Simulation summary

Crystal, Symmetry, System, Theory, Remark, low-frequency dielectric constant, measured
Ga3AlP3As, P3m1, -, GGA-PBEsol, doubtful, 12.5, -
InGaAl2N4, P3m1, +2% uniaxial strain along [0001], GGA-PBE, doubtful, 10.9, -
rock-salt RbH, -, -, GGA-PBEsol, -, 8.4, -
rutile HfO2, -, -1% uniaxial strain along [100], GGA-PBEsol, -, 26.0, HfO2 (phase not stated): static permittivity 25 (gate dielectric)
MgZnO2, R-3m, "-3% uniaxial strain along [0001], other dimensions held", GGA-PBEsol, -, 14.2, -
Sc2GaAlS6, R3, -, GGA-PBEsol, -, 24.3, -
Ti2Si3C5, P3m1, "+1% uniaxial strain along [0001], other dimensions held", GGA-PBEsol, doubtful, 18.3, -
GeSiO4, Cmmm, +2% biaxial strain in the (001) plane, GGA-PBEsol, -, 14.1, -
LaCuOSe, P4/nmm, +2% biaxial strain in the (001) plane, GGA-PBE, -, 26.4, -
rutile-type ZrO2, -, -, GGA-PBE, -, 41.1, "ZrO2 (tetragonal, P42/nmc): static permittivity 26 (ceramic, 298 K, at 100 kHz)"
AlGaAs2, P3m1, -, GGA-PBE, doubtful, 14.0, -
rutile TiO2, -, -, GGA-PBEsol, -, 442.2, "static permittivity 100 (rutile, 298 K)"